DFT results

BaAu2In [R-3m] by HSE06 hybrid DFT (remark: without LO-TO splitting) -> ω_max(Γ) 143 cm-1
Sr4NiPtCu2P4 [Imm2] by DFT (PBEsol) (remark: without LO-TO splitting) -> ω_max(Γ) 337 cm-1
TiNiCuAl [F-43m], (001) in-plane biaxial strain of -1% by vdW-DF-C09 -> cell volume per atom 13 Å³ per atom
La8Se3O [Cm] by r2SCAN meta-GGA -> density of states within about 0.4 eV of the Fermi energy 1.170 states/eV per atom, enthalpy of mixing ΔH_mix from the P63mc end members La2O and La2Se 33.97 meV per atom
LiAl2 [Fm-3m] by vdW-DF -> E_f 0.1 eV/atom
BaSnS2 [Pm] by DD-PBE0+SOC -> calculated band gap 1.3 eV [observed: BaSnS2 (monoclinic, P21/c): band gap 2.4 eV]
InZr2Ti [P4/mmm] by N12-SX -> density of states within about 0.2 eV of the Fermi energy 0.637 states/eV per atom, mean carrier speed at the Fermi energy 4.537 10⁵ m/s
LaPtP [I41md] by HSE06 hybrid DFT -> cell volume per atom 21 Å³ per atom
Rb3Cr3TeS5 [Cm] by DFT (PBEsol) -> E_f -0.8 eV/atom
PdNiGe [P4/nmm], (110) plane strained biaxially by +1.5%, remaining dimensions unchanged by PET-OMAD-S (machine-learned potential) (remark: without LO-TO splitting) -> ω_max(Γ) 281 cm-1
ordered CdS0.4Se0.6 [R3m], (0001) in-plane biaxial strain of -0.5% by Stillinger-Weber (force field) -> lowest zone-centre optic mode frequency (negative when imaginary) 44.45 cm-1
Ir2CdAl [P4/mmm] by DFT (PBEsol) -> calculated band gap 0.0 eV
Ba3SrAg4Se6 [Cm] by B3PW91 -> calculated band gap 2.3 eV
InAl2Bi3 [Imm2] by r2SCAN+D3(BJ) -> E_f 0.0 eV/atom
Ti2CSi [Pmc21] by DFT (PBEsol) -> lowest zone-centre optic mode frequency (negative when imaginary) 208.1 cm-1
SrCaY2Au4Zn4 [C2/m] by SG4 -> E_f -0.6 eV/atom
Ag3SiF7 [Cm], (100) in-plane biaxial strain of +4.5% by DFT (PBEsol) (remark: doubtful: a label or description may not fit the structure that was computed) -> cell length a 7.387 angstrom, c 6.115 angstrom, mass density 5.298 g/cm³
Rb2K3AuO2Te [Pmm2], on the lattice of Rb2K3AgO2Te by r2SCAN meta-GGA -> average nearest-neighbor distance ⟨dNN⟩ 2.597 angstrom, average of the 2 shortest interatomic distances from the Au site 2.006 angstrom
Cu2ZnHfS4 [I-42m], (001) plane strained biaxially by +1.6%, remaining dimensions unchanged by DFT (PBEsol) (remark: doubtful) -> ε(0) 11
Ta5NbIr2Ni4 [I4/mmm] by r2SCAN meta-GGA -> density of states within about 0.4 eV of the Fermi energy 0.881 states/eV per atom, ω_max(Γ) of the simulation cell 228.9 cm-1, enthalpy of mixing ΔH_mix from the P4/mmm end members Nb3IrNi2 and Ta3IrNi2 -2.610 meV per atom
Cs3AgTe [P63/m], uniaxial strain ε = -1.5% along [0001] by WC -> cell volume per atom 44 Å³ per atom
CaLaCu2As2 [P-3m1], using the CaLaPd2As2 cell parameters by HSE06 hybrid DFT -> calculated band gap 0.0 eV
InAl4P4As [R3m] by optB86b-vdW (remark: doubtful: it includes the strain energy of another functional's geometry) -> E_f -0.5 eV/atom
LuTiSbO6 [P312], using the LuHfSbO6 cell parameters by PBEsol+DMFT -> largest long-lived d-shell local moment in the paramagnetic state 0.019 μB, maximum equal-time d-shell moment 1.134 μB
MgAl2TiO6 [R3], uniaxial strain ε = -2.4% along [0001] by TASK -> calculated band gap 4.4 eV
ZnC4H4SeS3 [P1] by r2SCAN meta-GGA -> cell volume per atom 17 Å³ per atom
ZnSnF6 [Fm-3m] by DFT (PBEsol) -> GH 32.52 GPa, Young's modulus (Voigt–Reuss–Hill average) 86.84 GPa, elastic modulus C11 188.1 GPa, elastic modulus C12 37.79 GPa, elastic modulus C44 17.09 GPa
ordered AlP0.6As0.4 [R3m] by PET-MAD-S 1.6 (machine-learned potential) -> E_f -0.7 eV/atom
Nb2AlC [R3m], using the Nb2GaC cell parameters by PET-OMat-S (machine-learned potential) -> lowest zone-centre optic mode frequency (negative when imaginary) 183.7 cm-1
Ta3Nb3Cd3Ag [Amm2] by r2SCAN meta-GGA -> cell volume per atom 19 Å³ per atom
ZnHfSiO5 [C2/c] by SevenNet-0+D3(BJ) (machine-learned potential) -> lowest zone-centre optic mode frequency (negative when imaginary) -115.3 cm-1
Cs2Rb2BeAsP [R3m] by PET-OMat-S (machine-learned potential) -> cell volume per atom 41 Å³ per atom